First-principles data

compound	symmetry	theory	remark	result
Au5 Pd4 Zn1	P4/mmm	DFT-r2SCAN	-	mean Bader charge on palladium atoms 0.07 e; mean Bader charge on gold atoms -0.19 e; mean Bader charge on zinc atoms 0.66 e
Ba1 Ga2 Pt5	Immm	DFT-r2SCAN	-	electronic density of states at the Fermi level N(EF) 0.30 per eV per atom
Ca1 Cu1 F6 Pd1	P4_2nm	DFT-r2SCAN	-	E above hull 73 meV per atom; atomization energy per atom 4.14 eV per atom; ρ 4.41 g cm⁻³
Pd8 V1	I4/mmm	DFT-r2SCAN	metallic, and in good metals electrons carry most of the heat	K/G 2.85; longitudinal wave velocity 4.84 km s⁻¹; shear-wave speed cs 2.37 km s⁻¹; vm 2.66 km s⁻¹; Debye temperature 323 K; κ_min 0.89 W/(m·K)
Au5 Ba7	C2/m	DFT-r2SCAN	-	orbital-resolved DOS at EF for Ba 5d (eV⁻¹ per Ba atom) 0.69; orbital-resolved DOS at EF for Au 5d (eV⁻¹ per Au atom) 0.022
NiCoP4O12 (nickel cobalt cyclotetraphosphate)	C2/c	r2SCAN+U	-	compression modulus 72 GPa
Pt3 Y7	P6_3mc	DFT-r2SCAN	-	modulus of rigidity (G) 19.1 GPa; Young modulus 52.1 GPa; Poisson's ratio ν 0.36; ρ 7.44 g cm⁻³; bulk modulus B 62.4 GPa; universal elastic anisotropy index 0.26
C6 Mn2 Tb3	P6_3/m	DFT-r2SCAN	-	electronic density of states at the Fermi level N(EF) 0.19 per eV per atom
BaMgZn	C2/m	DFT-r2SCAN	-	compression modulus 24 GPa
Ca8AgSn2	C2/m	DFT-r2SCAN	metallic, and in good metals electrons carry most of the heat	K/G 1.77; longitudinal wave velocity 3.91 km s⁻¹; shear-wave speed cs 2.22 km s⁻¹; vm 2.47 km s⁻¹; Debye temperature 230 K; κ_min 0.46 W/(m·K)
LaPt4Zn2Al	R-3m	DFT-r2SCAN	-	formation energy -0.90 eV per atom
Mg6 Sc1 Zn6	Immm	DFT-r2SCAN	-	compression modulus 63 GPa
C4H6Cl4Cu4N4	P2_1/c	r2SCAN+rVV10	-	11 component of the elastic stiffness tensor in Voigt notation 45.0 GPa; 12 component of the elastic stiffness tensor in Voigt notation 26.6 GPa; 13 component of the elastic stiffness tensor in Voigt notation 24.8 GPa; 22 component of the elastic stiffness tensor in Voigt notation 47.9 GPa; 23 component of the elastic stiffness tensor in Voigt notation 28.6 GPa; 33 component of the elastic stiffness tensor in Voigt notation 50.8 GPa
Co1 Fe6	C2/m	DFT-r2SCAN	-	intraband plasma frequency 6.20 eV; rms Fermi velocity ⟨v_F²⟩^(1/2) 5.51 ×10⁵ m/s; interconnect figure of merit ρλ 9.22 ×10⁻¹⁶ Ω m²; min. plasma freq. 5.96 eV; max. plasma freq. 6.39 eV; ρλ along the most favorable axis 7.78 ×10⁻¹⁶ Ω m²
SrCaCr2O8	I-4m2	DFT-r2SCAN	-	theoretical Eg 2.68 eV
Ac2 Cs3 Pm1 Se6	C2/m	DFT-HSE06	4f levels left out	theoretical Eg 2.99 eV